{"compound": "hexagonal GaN", "system": "Fe_Ga-V_Ga complex, charge -2, spin 3, about C1 symmetry, nucleus: N with 3 Ga at 1.92 to 1.93 Å, 3.88 Å from the atom with the most spin", "method": "HSE06", "principal ¹⁴N hyperfine value (smallest in size) [MHz]": -0.13, "principal ¹⁴N hyperfine value (middle in size) [MHz]": -0.27, "principal ¹⁴N hyperfine value (largest in size) [MHz]": 19.2, "core-polarization part of the isotropic ¹⁴N hyperfine coupling [MHz]": -6.58}
{"compound": "β-Si3N4", "system": "Ge_Si-O_i complex, charge -1, spin 1/2, about C1 symmetry, nucleus: N with 2 Si at 1.71 to 1.78 Å and 1 Ge at 1.82 Å, 2.17 Å from the atom with the most spin", "method": "HSE06", "remark": "this charge is never the stable one", "principal ¹⁴N hyperfine value (smallest in size) [MHz]": -3.01, "principal ¹⁴N hyperfine value (middle in size) [MHz]": -3.22, "principal ¹⁴N hyperfine value (largest in size) [MHz]": 32.8, "core-polarization part of the isotropic ¹⁴N hyperfine coupling [MHz]": -12.0}
{"compound": "wurtzite AlN", "space_group": "P6_3mc", "system": "point defect V_Al, charge -1, spin 1, about Cs symmetry, nucleus: N with 3 Al at 1.79 to 1.82 Å, 3.37 Å from the atom with the most spin, mean of 2 alike", "method": "HSE06", "principal ¹⁴N hyperfine value (smallest in size) [MHz]": 1.64, "principal ¹⁴N hyperfine value (middle in size) [MHz]": 2.02, "principal ¹⁴N hyperfine value (largest in size) [MHz]": 9.43, "core-polarization part of the isotropic ¹⁴N hyperfine coupling [MHz]": -2.60}
{"compound": "Si2N2O", "space_group": "Cmc2_1", "system": "N_O-H_i complex, charge +1, spin 1/2, about Cs symmetry, nucleus: N with 1 H at 1.03 Å and 2 Si at 1.78 Å, part of the defect and with the most spin", "method": "HSE06", "principal ¹⁴N hyperfine value (smallest in size) [MHz]": -9.04, "principal ¹⁴N hyperfine value (middle in size) [MHz]": -9.28, "principal ¹⁴N hyperfine value (largest in size) [MHz]": 88.2, "core-polarization part of the isotropic ¹⁴N hyperfine coupling [MHz]": -32.5}
{"compound": "monoclinic HfO2", "space_group": "P2_1/c", "system": "N_O-H_i complex, charge -1, spin 1/2, on the O site with 3 Hf at a mean 2.08 Å, about C1 symmetry, nucleus: N with 1 H at 1.03 Å and 3 Hf at 2.10 to 2.17 Å, part of the defect, 2.15 Å from the atom with the most spin", "method": "HSE06", "remark": "this charge is never the stable one", "principal ¹⁴N hyperfine value (smallest in size) [MHz]": -0.02, "principal ¹⁴N hyperfine value (middle in size) [MHz]": -0.17, "principal ¹⁴N hyperfine value (largest in size) [MHz]": -0.49, "core-polarization part of the isotropic ¹⁴N hyperfine coupling [MHz]": 0.27}